formula & case & functional & remark & surface-normal component of the infrared intensity per cell [km/mol] \\
\hline
H-passivated Si(111) surface with one H bonded to each top-layer Si & band of the C-H stretch of CH2 bonded to C and N (the lower in wavenumber of 2 such; 3 modes per cell) at the reacting site after the step Si-H* + Hf(NEtMe)4 → Si-Hf(NEtMe)3* + HNEtMe, computational cell 1.2 nm² in area & PBEsol & not checked against measurements; the product may have lower forms & 110 \\
OH-terminated α-cristobalite SiO2(101) with 4.9 single Si-OH groups per nm² & band of the bend of OH bonded to Si (the lower in wavenumber of 2 such; one mode per cell) at the reacting site after the step O-H* + SiH3(NiPr2) → O-SiH3* + HNiPr2, computational cell 1.6 nm² in area & PBEsol & not checked against measurements; the product may have lower forms; less sure, as it couples to atoms that were held & 4.0 \\
hydroxylated monoclinic HfO2(-111) with terminal and bridging OH densities of 2.3 and 2.3 nm⁻² respectively & band of the O-H stretch of hydrogen-bonded OH bonded to two Hf (2 modes per cell) at the reacting site before the step O-H* + WF6 → O-WF5* + HF, computational cell 1.3 nm² in area & PBEsol & not checked against measurements & 92 \\
otherwise hydrogen-terminated Ge(110) surface & band of the Ge-Si stretch of SiH bonded to two Cl and Ge (one mode per cell) at the reacting site after the step SiH2Cl2(g) → SiHCl2* + H* (at two bonded surface atoms (bare Ge and bare Ge)), computational cell 1.4 nm² in area & PBEsol & not checked against measurements; the product may have lower forms & 0.3 \\
hydroxylated α-Al2O3(0001), with 15.3 bridging OH per nm² & band of the skeletal bend at Al bonded to six O (mixed with the Al-O stretch of OH bonded to two Al and Mo; Al-O stretch of O bonded to two Al and Mo; one mode per cell) at the reacting site after the step O-H* + O-MoF5* → (O)2MoF4* + HF (earlier: MoF6 binds at O-H and loses F as HF), 1.4 nm² cell & rev-vdW-DF2 & not checked against measurements; the product may have lower forms; less sure, as it couples to atoms that were held & 14 \\
β-phase Si3N4 (0001) surface with areal densities of 6.0 NH2/nm² and 6.0 NH/nm² & band of the bend of NH bonded to two Si (the lower in wavenumber of 2 such; one mode per cell) at the reacting site before the step N-H* + Hf(NEtMe)4 → N-Hf(NEtMe)3* + HNEtMe, computational cell 1.5 nm² in area & r2SCAN+rVV10 & not checked against measurements & 1.2 \\
bare Ru(0001) & band of the skeletal bend at C bonded to two C and N (mixed with the skeletal bend at CH bonded to two C and Ru; the 3rd highest in wavenumber of 3 such; one mode per cell) at the reacting site after the step aniline → NHPh* + H* (aniline dissociates at a bond to H), 1.0 nm² cell & PBEsol & not checked against measurements; the product may have lower forms & 0.3 \\
bare AlN(10-10) & band of the antisymmetric Si-C stretch of CH3 bonded to Si (mixed with the rock of CH3 bonded to Si; one mode per cell) at the reacting site after the step SiMe3(NMe2) → SiMe3* + NMe2*, computational cell 0.9 nm² in area & PBEsol & not checked against measurements; the product may have lower forms & 0.0 \\